DFT results

Task: estimate the r2SCAN+rVV10 result for the reaction Hf(NMe2)4 → Hf(NMe2)3* + NMe2* (Hf(NMe2)4 = tetrakis(dimethylamido)hafnium) at a full inhibitor layer of phenol (bound by phenol → C6H5O* + ½ H2; 2.7 per nm²) on clean (110) surface of tungsten (A = 1.48 nm² per cell).
Answer: Bader charge of the reacting W atom at the transition state 0.37 e, Bader charge of the reacting Hf atom at the transition state 2.45 e and Bader charge of the reacting N atom at the transition state -1.17 e